- BaBi₂O₄ (No. 2): r²SCAN+rVV10 density 7.91 g/cm³, energy above competing phases 58 meV/atom, cohesive energy 4.49 eV/atom
- Sc₃HfN₄ (No. 194): DFT-r2SCAN density 6.72 g/cm³, energy above competing phases 74 meV/atom, states at Fermi level 0.26 per eV per atom
- Li₂Ti₃O₆ (No. 70): DFT-r2SCAN density 4.05 g/cm³, energy above competing phases 26 meV/atom, cohesive energy 6.11 eV/atom, states at Fermi level 0.29 per eV per atom
- K2Ag (I4/mcm), no spin: DFT-r2SCAN density 2.32 g/cm³, cohesive energy 1.43 eV/atom, states at Fermi level 0.392 per eV per atom
- Li₄B₃C₅ (No. 194): DFT-r2SCAN density 2.28 g/cm³, energy above competing phases 25 meV/atom, cohesive energy 5.57 eV/atom, states at Fermi level 0.06 per eV per atom
- Ca(IO3)2 (P21): r²SCAN+rVV10 density 4.64 g/cm³, energy above competing phases 22 meV/atom, cohesive energy 3.63 eV/atom; vs measured: Ca(IO3)2 (monoclinic, P21/c): density = 4.519 g/cm³ (288 K)
- Na2AgAl4Si2 (P4/nmm): DFT-r2SCAN density 2.94 g/cm³, energy above competing phases 10 meV/atom, cohesive energy 3.29 eV/atom, states at Fermi level 0.14 per eV per atom
- LiGa₂F₆ (No. 136): DFT-r2SCAN density 4.22 g/cm³, energy above competing phases 211 meV/atom, cohesive energy 4.05 eV/atom, states at Fermi level 0.13 per eV per atom
- Zr₇Al₄C₁₀ (No. 164): DFT-r2SCAN density 5.47 g/cm³, energy above competing phases 25 meV/atom, cohesive energy 6.95 eV/atom, states at Fermi level 0.12 per eV per atom
- Sr3Zn3Sb4 (I-43d): DFT-r2SCAN density 5.87 g/cm³, energy above competing phases 66 meV/atom, cohesive energy 2.74 eV/atom
- ordered Hf₀.₅Zr₀.₅N (No. 141): DFT-r2SCAN density 10.45 g/cm³, energy above competing phases 57 meV/atom, cohesive energy 7.32 eV/atom, states at Fermi level 0.31 per eV per atom
- MnGa₃O₆ (No. 1): r²SCAN+U density 6.08 g/cm³, energy above competing phases 42 meV/atom
- Be₂Al (No. 227): DFT-r2SCAN density 2.41 g/cm³, energy above competing phases 67 meV/atom, cohesive energy 3.67 eV/atom, states at Fermi level 0.28 per eV per atom
- PbSnS₂ (No. 160): DFT-r2SCAN density 6.25 g/cm³, energy above competing phases 55 meV/atom, cohesive energy 3.52 eV/atom; vs measured: PbSnS2 (teallite, Pnma): density = 6.501 g/cm³
- Ni9O14 (R3): r²SCAN+U density 5.95 g/cm³, energy above competing phases 75 meV/atom, states at Fermi level 0.32 per eV per atom
- digadolinium carbide (No. 164): DFT-r2SCAN density 7.64 g/cm³, states at Fermi level 0.45 per eV per atom
- Cu3Ta2O8 (P-1): r²SCAN+U density 7.54 g/cm³, energy above competing phases 23 meV/atom
- GeSbTe₃ (No. 148): r²SCAN+rVV10 density 5.86 g/cm³, energy above competing phases -15 meV/atom, cohesive energy 2.98 eV/atom
- LiAlO2 (P-4m2): DFT-r2SCAN density 2.78 g/cm³, cohesive energy 5.62 eV/atom; vs measured: LiAlO2 (phase not stated): density = 2.554 g/cm³
- HgGa2GeAs4 (I-42m): r²SCAN+rVV10 density 6.24 g/cm³, cohesive energy 3.09 eV/atom
- HgZnSeS (No. 24): DFT-r2SCAN density 6.48 g/cm³, energy above competing phases 60 meV/atom, cohesive energy 2.42 eV/atom
- Ca₅SnBr₄ (No. 87): DFT-r2SCAN density 3.66 g/cm³, energy above competing phases 183 meV/atom, cohesive energy 3.34 eV/atom, states at Fermi level 0.48 per eV per atom
- HgAsP (No. 160): r²SCAN+rVV10 density 6.85 g/cm³, energy above competing phases 63 meV/atom, cohesive energy 2.39 eV/atom
- CsCoGe₂O₆ (No. 162): r²SCAN+U density 4.78 g/cm³, energy above competing phases -33 meV/atom